First-principles data

An O atom (bonded to 1 In and 2 Ga; 3.18 Å from the defect) at an O vacancy (charge +2; the missing O was bonded to 3 In and 1 Ga; nearest metals In at 2.4 Å, In at 2.5 Å, In at 2.5 Å, Ga at 2.5 Å and Ga at 3.2 Å) in amorphous In-Ga-Zn-O (In:Ga:Zn = 1:4:1) was studied in DFT (r2SCAN) (remark: not checked against measurements; a learned potential made the glass; includes a lasting rearrangement of the glass; without the cell's charged background, about 0.2 eV higher per unit of positive charge; with the core hole its sign may differ), where its initial-state O 1s binding energy relative to the average for oxygen in the defect-free film equals -0.06 eV and its initial-state O 1s core-level binding energy shift relative to the same atom in the defect-free structure equals 0.17 eV.
an O vacancy with added F near the interface of amorphous HfO2 on amorphous Al2O3 (0.9 Å into the amorphous Al2O3 from interface 1) was studied in HISS (remark: one site in one model; a lower structure may be missing; not checked against measurements), where its ΔE of the passivation reaction with F2 molecules as reference, E_F = midgap of a-HfO2 (ΔE < 0 exothermic) equals -5.54 eV and its reaction energy of passivation by HF with release of 1/2 H2, Fermi level at midgap of amorphous HfO2 (negative = exothermic) equals -2.50 eV.
An N atom (bonded to 2 C and Ta, and to Hf of the surface; N-C 1.48 to 1.49 Å, N-Ta 2.26 Å, N-surface Hf 2.28 Å) of intact adsorbed Ta(NMe2)5 on fluorinated (-111) surface of monoclinic HfO2 with 18.3 F atoms per nm² (coverage 0.76 per nm²) was studied in r²SCAN ΔSCF on r²SCAN+rVV10 geometries (remark: not checked against measurements; the surface is metastable, as it has a lower form; a bond of the surface opens), where its ΔBE(N 1s) referenced to N with 2 C neighbors and one Ta neighbor in gaseous Ta(NMe2)5, 5-atom average equals 2.61 eV, its ΔE_IS(N 1s) relative to N bonded to 2 C and Ta in gaseous Ta(NMe2)5, averaged over 5 such atoms equals 3.37 eV and its ΔE_FS, final-state part of the N 1s CLS referenced to N bound to 2 C and Ta in gaseous Ta(N(CH3)2)5, mean of 5 such atoms equals -0.76 eV.
Within hybrid DFT (HSE06), the Mg-vacancy pair (Mg_B–v_N) in h-BN (P6_3/mmc) (at the measured lattice, charge +1, spin 1/2, about Cs symmetry, nucleus: N with 3 B at 1.44 to 1.45 Å, 2.45 Å from the atom with the most spin, mean of 2 alike) is found to have a p-projected spin magnetization within the atom's PAW sphere of 0.021 electrons.
Within hybrid DFT (HSE06), H interstitial in amorphous In-Sn-O (In:Sn = 9:1) (mean over sites) (remark: a learned potential made the glass; not checked against measurements) is found to have a lowest single-hop barrier, charge +1, proton hopping to another O of 0.60 eV.
Within LAK on r²SCAN geometries, a Zn atom (bonded to 3 O and 1 H; to 4 O without the defect; 1.97 Å from the defect) at an O vacancy holding one H (charge -1; as H on metal; the missing O was bonded to 1 Ga and 3 Zn; nearest metals Ga at 1.8 Å, Zn at 2.0 Å, Zn at 2.0 Å, Zn at 2.6 Å and In at 3.3 Å) in amorphous In-Ga-Zn-O (In:Ga:Zn = 1:3:6) (remark: such values missed their lab check; a learned potential made the glass; it may ionize in a larger cell; metals trap two of the electrons, and in HSE06 such forms are almost never as stable as charge +1) is found to have a ⁶⁷Zn NMR quadrupolar coupling parameter C_Q of 47.8 MHz.
Within r²SCAN+rVV10, the etch step (*O)SiF3 + HCl(g) → *OH + SiClF3(g) (HCl breaking the last Si-O back bond; once the site has reacted with 3 HF) on bare α-quartz SiO2(0001) reconstructed into surface Si–O–Si bridges (1.44 nm² cell) is found to have a change in zero-point energy from the adsorbed reactant to the transition state of -0.02 eV, a change in zero-point energy from the separated reactants to the transition state of 0.01 eV, a zero-point vibrational energy (ZPVE) correction to the pre-reaction adsorption energy of 0.03 eV and a zero-point contribution to ΔE_rxn from separated reactants to separated products of 0.10 eV.
Within r²SCAN on r²SCAN+rVV10 geometries, a C atom (bonded to 3 H and C; one of 4 alike) of intact adsorbed Hf(OEt)4 on amorphous Al2O3 with a surface OH density of 7.2 nm⁻² (coverage 0.45 per nm²) (remark: one small patch, and a learned potential made the glass; the surface is metastable, as it has a lower form; a bond of the surface opens) is found to have a Bader atomic charge q(C) in the electronic ground state of -0.03 e, a Q_Bader of C (final state, incl. core-hole charge) of -1.12 e, an adsorbate Bader electron gain in the core-hole state (overstates charge transfer) of 0.07 and a peak-to-peak variation of the initial-state carbon 1s shift among like atoms of 0.11 eV.
Within r²SCAN+rVV10 on rev-vdW-DF2 geometries, an ordered monolayer of the aminosilane C16H37NSi (O-H* + R-SiMe2(NMe2) → O-SiMe2R* + HNMe2, R = dodecyl) on 4H-SiC (0001) bearing a single OH on each uppermost Si atom (2.44 molecules per nm², 1 per cell) (remark: not checked against measurements; on the hexagonally stacked one of this polytype's two terraces) is found to have a ΔE_rxn per molecule (vs uncoated surface + gas, negative if favourable) of -0.98 eV.
The Li-vacancy pair (Li_Ga–v_O) in beta-Ga2O3 (C2/m) (charge -1, spin 1/2, on the O site with 3 Ga at a mean 1.91 Å and the Ga site with 6 O at a mean 2.00 Å, about C1 symmetry, nucleus: O with 4 Ga at 1.90 to 2.06 Å, 1.9 Å from the atom with the most spin) was studied in DD-PBE0 on HSE06 geometries (remark: this charge is never the stable one), where its isotropic hyperfine parameter a for ¹⁷O equals -40.2 MHz, its anisotropic ¹⁷O hyperfine coupling constant b (A∥ = a + 2b) equals -8.13 MHz, its ¹⁷O nuclear quadrupole coupling e²Qq/h equals -2.15 MHz and its atomic spin population (Voronoi partitioning) equals 0.049 electrons.
Within hybrid DFT (HSE06), Pd incorporated on the Mg sublattice (Pd_Mg) in MgAl2O4 spinel is found to have a lowest stable charge state of -2 e.
Within PBEsol (partly with r²SCAN force constants) + T-matrix, W on In's site in wurtzite InN (P63mc) (charge +3) (remark: not checked against measurements; the defect's scattering is probably a little low; a charged defect's resonance can depend on the cell's size; from a small supercell, whose images affect the defect strongly; the host's gap nearly or wholly closes in this functional) is found to have a lowest phonon scattering resonance frequency (sharp or broad) from phase-shift analysis of 4.8 THz.
An O atom (bonded to 1 In and 3 Zn; 2.81 Å from the defect) at an O vacancy holding two H (charge 0; as two H on metals; the missing O was bonded to 3 In and 1 Zn; nearest metals In at 2.0 Å, In at 2.1 Å, Zn at 2.5 Å, In at 2.6 Å and Zn at 3.2 Å) in amorphous In-Ga-Zn-O (In:Ga:Zn = 2:1:3) was studied in LAK on r²SCAN geometries (remark: such values missed their lab check; a learned potential made the glass), where its ¹⁷O quadrupole coupling C_Q (eQV_zz/h) equals 2.73 MHz.
Within rev-vdW-DF2, the band of the antisymmetric deformation of CH3 bonded to Si (mixed with the antisymmetric deformation of CH3 bonded to N; umbrella of CH3 bonded to N; 7 modes per cell) at the reacting site after the step SiMe3(NMe2) → SiMe3* + NMe2* on bare Cu(100) (1.0 nm² cell) (remark: not checked against measurements; the product may have lower forms) is found to have an infrared band strength per cell for out-of-plane polarisation of 1.5 km/mol.
Within RPBE on rescaled r²SCAN geometries, a freestanding (111) thin film (t = 0.87 nm) of TiSi2 (Fddd) (with a the shortest axis and c the longest, 14 atomic layers, both faces Si-terminated and cut 0.28 Å above the next Si layer, with 4.4 N atoms/nm² adsorbed in an ordered layer on the top face, 300 K, current along [10-1]) (remark: not checked against measurements; for the clean film: partly reconstructed from the ideal cut) is found to have a ballistic conductance normalised by that of the bare film for the same transport direction of 0.881.
an individual Co ad-atom on Co(0001) whose topmost layer has one in four atoms replaced by Cr was studied in r²SCAN+rVV10 (remark: this method missed its lab check on metal adatoms; the added element's arrangement is assumed), where its E_ad, free-atom reference (negative for exothermic adsorption) equals -4.214 eV.
cubic rocksalt (B1) ZnS with 41.7% calcium substitution on the cation sublattice (stress-free, one quasi-random Zn28Ca20S48 cell) was studied in DFT (LDA) (remark: not checked against measurements), where its a-axis lattice parameter equals 5.307 Å.
the intermediate in the aqueous oxidation of the Ge-Si bond of GeH(SiH3)2-SiH3 (a cluster model of SiGe) by H2O2 with NH3 (3 further explicit waters, etchant at 1 mol/L, its parts already together, multistep oxidation; at this point: with the bond whole) was studied in B3LYP-D4/C-PCM, where its Ge–Si distance to the leaving group equals 2.403 Å.
Within PBEsol on HSE06 geometries, the B-Ca pair (B_Ga–Ca_Ga) in wurtzite GaN (charge 0, spin 1/2, about Cs symmetry, nucleus: Ga with 4 N at 1.93 to 1.96 Å, 1.96 Å from the atom with the most spin) is found to have a ⁶⁹Ga nuclear quadrupole coupling eQV_zz/h of 9.34 MHz and an atomic spin population (Voronoi partitioning) of 0.000 electrons.
SiH3CH3 adsorbed on Co/Si-terminated CoSi(100) precovered with 8.5 Cl per nm² (1.17 nm² cell) was studied in optB88-vdW//rev-vdW-DF2 (remark: the same calculation in rev-vdW-DF2 missed its lab check on clean surfaces; the surface itself rearranges), where its adsorption energy ΔE_ads (exothermic negative) equals -0.37 eV.
The recoil ejection of F from the surface of aluminum (100) (clean starting surface, added fluorine coverage 0.8 nm⁻²) (kick along the outward normal to the F atom, which has 2 F-Al bonds to the surface and is outermost, 1.27 nm² cell at 0 K) was studied in r²SCAN molecular dynamics (remark: not checked against measurements), where its estimated outward kinetic energy of the ejected F atom after a recoil of 7.637 eV equals 2.10 eV.
An O atom (bonded to 3 In and 1 Zn; 2.82 Å from the defect) at an O vacancy holding two H (charge +2; as one H on metal and a hydroxyl; the missing O was bonded to 3 In and 1 Zn; nearest metals Zn at 1.9 Å, In at 2.1 Å, In at 2.2 Å, Ga at 3.7 Å and In at 3.8 Å) in amorphous In-Ga-Zn-O (In:Ga:Zn = 2:1:2) was studied in LAK on r²SCAN geometries (remark: such values missed their lab check; a learned potential made the glass), where its ¹⁷O quadrupole coupling C_Q (eQV_zz/h) equals -3.12 MHz.
Within r²SCAN ΔSCF on r²SCAN+rVV10 geometries, an O atom (bonded to C, and to Zn of the surface; accepting an H bond from O) of intact adsorbed acetylacetone (enol) on bare zinc-blende ZnS(110) (coverage 0.82 per nm²) (remark: its lab check passed, but had no case like this; less sure, as electrons probably drifted into a level that the hole pulls down) is found to have an E_B(O 1s) (adsorbate-free surface E_vac = 0, calibrated to one experimental line) of 537.72 eV.
Within DFT (r2SCAN), an O atom (bonded to 3 In and 1 Zn; 4.00 Å from the defect) at an O vacancy with one H 4.0 Å away (charge -1; as H on metal; the missing O was bonded to 1 In, 1 Ga and 1 Zn; the metals nearest to the vacant site are Ga at 1.4 Å, In at 1.7 Å, Zn at 2.2 Å, Zn at 3.3 Å and In at 3.5 Å) in amorphous form of InGaZnO4 (remark: such values missed their lab check; a learned potential made the glass; metals trap two of the electrons, and in HSE06 such forms are almost never as stable as charge +1) is found to have a ¹⁷O quadrupole coupling C_Q (eQV_zz/h) of 2.31 MHz and an asymmetry η_Q of the quadrupole coupling tensor of 0.29.